First-principles data

Compound, Symmetry, Method, Field gradient Vzz (V) [×10²¹ V/m²], Field gradient's asymmetry (V), Quadrupole coupling size (V) [MHz], Highest NQR line (V) [MHz], Field gradient Vzz (S) [×10²¹ V/m²], Field gradient's asymmetry (S)
VAg2SrS4, "I222, orthorhombic", r2SCAN meta-GGA, 2.49, 0.29, 3.12, 0.664, 5.16, 0.49